DFT results

Crystal, Case, Theory, Remark, Mean Cl-Cu ICOHP for added Cl bonded to 2 Cu [eV], "avg. Cl-Cu bond order from ICOBI, added Cl on 2 Cu"
"Cl adsorbed on clean Cu(110), coverage 1.4 nm⁻²", 0.72 nm² slab cell, r2SCAN+rVV10, from a provisional projection, -1.80, 0.24